Simulation summary

Crystal; System; Functional; Remark; Result
amorphous In-Ga oxide (In:Ga = 1:5); "O atom (bonded to 3 Ga; 3.24 Å from the defect) at interstitial H (charge -1; as a hydroxyl; nearest metals Ga at 2.6 Å, Ga at 2.6 Å, Ga at 2.8 Å, Ga at 2.8 Å and In at 3.0 Å)"; HSE06 on r2SCAN geometries; "such values missed their lab check; a learned potential made the glass; the structure isn't a minimum in HSE06; metals trap two of the electrons, and in HSE06 such forms are almost never as stable as charge +1; includes a lasting rearrangement of the glass; the sign means little, as η is near 1"; ¹⁷O quadrupole coupling constant (C_Q) 4.02 MHz
one Si atom on free-standing pristine monolayer 1H-WSe2; at a site where it displaces an atom of the sheet; r2SCAN+rVV10; bonds of the sheet break open; "distance d from the membrane midplane 1.66 Å; distance to the centre of the defect measured parallel to the sheet 1.91 Å; minimum guest-to-sheet silicon–selenium distance r_min 2.13 Å; minimum guest-to-sheet silicon–tungsten distance r_min 2.54 Å"